Computed values

Compound	Case	Method	Remark	Result
(Dy, F) co-doped anatase TiO2 (1 Dy_Ti + 1 F_O in 16 f.u.)	most stable configuration found, stress-free, Pm symmetry	r2SCAN+rVV10	not checked against measurements; functionals give different space groups; 4f levels left out	share of O in the valence band edge 0.95; share of Ti in the conduction band edge 0.97
periodic (001) heterostructure of alternating CaTiO3 and CaZrO3 perovskite layers	1/1 cation-layer period, stress-free, P21 symmetry	r2SCAN+rVV10	not checked against measurements	share of O in the valence band edge 0.96; share of Ti in the conduction band edge 0.91; share of O in the conduction band edge 0.07
layered Ruddlesden-Popper perovskite Sr4Sn3O10	unstressed P21/c structure	r2SCAN+rVV10	not checked against measurements; the Ruddlesden-Popper cell can't hold tilts that may lower it	share of O in the valence band edge 0.95; share of O in the conduction band edge 0.47; share of Sn in the conduction band edge 0.46; share of Sr in the conduction band edge 0.07
Ruddlesden-Popper Sr4Ti3O10 supercell (2 f.u.) in which Ca replaces 2 of the Sr atoms	lowest arrangement found, stress-free, space group Pc	r2SCAN+rVV10	not checked against measurements; the Ruddlesden-Popper cell can't hold tilts that may lower it	share of O in the valence band edge 0.98; share of Ti in the conduction band edge 0.95
perovskite (SrZrO3)_8 containing 2 substitutional Sn at Zr positions	stress-free P21/m structure, one SQS configuration	r2SCAN+rVV10	not checked against measurements	share of O in the valence band edge 0.96; share of O in the conduction band edge 0.39; share of Sn in the conduction band edge 0.35; share of Zr in the conduction band edge 0.21; share of Sr in the conduction band edge 0.05
rock-salt-structured SrO with Sr-site Ba substitution (2 in 16 f.u.)	one quasi-random cell, stress-free, space group Fmmm	r2SCAN+rVV10	not checked against measurements	share of O in the valence band edge 0.88; share of Ba in the valence band edge 0.06; share of Sr in the valence band edge 0.06; share of Sr in the conduction band edge 0.86; share of Ba in the conduction band edge 0.11
rutile TiO2 with 2 In for Ti and 1 Mo for Ti in 16 formula units	lowest arrangement found, stress-free, space group P1	r2SCAN+rVV10	not checked against measurements; the rutile cell can't hold a distortion that may lower it	share of O in the valence band edge 0.98; share of Mo in the conduction band edge 0.45; share of Ti in the conduction band edge 0.33; share of O in the conduction band edge 0.21
SrZrO3-based perovskite alloy with 1 Nb on the Zr sublattice and 1 N on the O sublattice per 8 formula units	minimum-energy configuration among those examined, symmetry P1, at zero applied stress	r2SCAN+rVV10	not checked against measurements	share of O in the valence band edge 0.45; share of N in the valence band edge 0.39; share of Nb in the valence band edge 0.11; share of Nb in the conduction band edge 0.51; share of Zr in the conduction band edge 0.36; share of O in the conduction band edge 0.08
(Al, Nb) co-doped SrZrO3 perovskite (1 Al and 1 Nb on Zr sites per 8 f.u.)	energetically most favorable arrangement found, stress-free cell (P-1)	r2SCAN+rVV10	not checked against measurements	share of O in the valence band edge 0.96; share of Nb in the conduction band edge 0.57; share of Zr in the conduction band edge 0.27; share of O in the conduction band edge 0.13
rutile TiO2 with 1 Er for Ti and 1 interstitial H in 16 formula units	lowest arrangement found, stress-free, space group P1	r2SCAN+rVV10	not checked against measurements; the rutile cell can't hold a distortion that may lower it; 4f levels left out	share of O in the valence band edge 0.97; share of Ti in the conduction band edge 0.95; share of O in the conduction band edge 0.05
a (001) superlattice of anatase TiO2 and HfO2	5 and 1 cation planes in turn, stress-free, space group C2	r2SCAN+rVV10	not checked against measurements	share of O in the valence band edge 0.97; share of Ti in the conduction band edge 0.98
anatase TiO2 supercell of 16 formula units with 1 Ga and 1 Sb substituting for Ti	most stable configuration found, stress-free, Pm symmetry	r2SCAN+rVV10	not checked against measurements	share of O in the valence band edge 0.96; share of Ti in the conduction band edge 0.97
BaTiO3-based perovskite alloy with 2 Ca on the Ba sublattice and 2 Zr on the Ti sublattice per 8 formula units	stress-free monoclinic Cm structure, one SQS configuration	r2SCAN+rVV10	not checked against measurements; its symmetry isn't settled	share of O in the valence band edge 0.99; share of Ti in the conduction band edge 0.83; share of Zr in the conduction band edge 0.09; share of O in the conduction band edge 0.05
TiO2:Dy,Ta (rutile, 1 Dy_Ti + 1 Ta_Ti in 16 f.u.)	minimum-energy configuration among those examined, no residual stress, sp. gr. Cm	r2SCAN+rVV10	not checked against measurements; the rutile cell can't hold a distortion that may lower it; 4f levels left out	share of O in the valence band edge 0.97; share of Ti in the conduction band edge 0.88; share of O in the conduction band edge 0.06; share of Ta in the conduction band edge 0.06